Computed values

According to r²SCAN+SOC, KTlAu2Te2 (space group P-3m1) has a calculated band gap of 0.00 eV. According to HSE06, Ta at the Hf position in Hf2Zr3TiN6 (space group C2/m) (substitution level 1/6) has a density of states within about 0.4 eV of the Fermi level of 0.306 states/eV per atom. At the HSE06 level, Ba at the Hf position in cubic hafnium(IV) nitride (substitution level 1/12) shows a calculated widest gap near the Fermi level of 2.284 eV and a calculated gap between filled and empty levels of 2.284 eV. When undoped Hf3N4 (cubic (c-Hf3N4), I-43d) is measured, the band gap is 1.8 eV. According to optB88-vdW, CaRhGa3 (space group I4mm) has a calculated band gap of 0.00 eV. According to r²SCAN, Pt at the Ag position in Mo6CoAg (space group Pm-3) (substitution level 1/4) (remark: doubtful) has a net spin moment of the cell of 10.13 μB. According to MACE-MPA-0 (machine-learned potential), Mn2FeCo (space group R3m) has a bulk modulus of 153 GPa. At the r²SCAN level, Cu substituting for Mg in Mg2HgZnSe4 (space group I-42m) (1 in 8) shows a net spin moment of the cell of 1 μB and a largest spin moment on one atom of 0.314 μB. According to OFR2, Cu at the Co position (site 7 of 7) in IrRh6Co7 (space group P3m1) (14.3% Cu-doped) has a density of states within about 0.4 eV of the Fermi level of 1.190 states/eV per atom, a spin polarisation near the Fermi level of -11.25 %, a net spin moment of the cell of 12.38 μB and a largest spin moment on one atom of 1.869 μB. At the r²SCAN level, ordered Sc4FeIn0.5Ga2.5 (space group I4/mmm) (remark: doubtful: the cells may be in different spin or electronic states, so their differences needn't come from the stated change) shows an energy of mixing from Sc4FeGa3 and Sc4FeIn3 in the P4/mmm structure of 13.40 meV/atom. According to LDA, Y at the Hf position in 1T-hafnium ditelluride (substitution level 1/9) (remark: doubtful: it includes the strain energy of another functional's geometry) has a substitution energy of -0.97 eV. According to MVS, MgNi2Te3 (space group P6_322) has a density of states within about 0.4 eV of the Fermi level of 0.562 states/eV per atom. At the MACE-MPA-0 (machine-learned potential) level, a neutral Ti monovacancy (site 1 of 3) in Ti5Ga2Sn (space group Fmmm) (32-atom cell, chemical potentials of the pure elements) shows a formation energy of 1.82 eV. According to r²SCAN+rVV10, a nanosheet of Tl4ZrSe4 (space group C2/m) (2L) has an electron affinity of 3.34 eV. According to HSE12s, Pb substituting for As (site 2 of 3) in Sr2PtCu3As4 (space group P-4m2) (6.25% Pb) has a density of states within about 0.4 eV of the Fermi level of 0.311 states/eV per atom. According to PET-OMat-S (machine-learned potential), SrMgC4 (space group C2/m) has a highest zone-centre vibration of the computed cell of 1883 cm⁻¹. At the HSE06 level, a (11-20)-oriented film of CaNbB4 (thickness ≈ 8 Å, Sr substituted for the outermost Ca) shows a calculated band gap of 0.00 eV.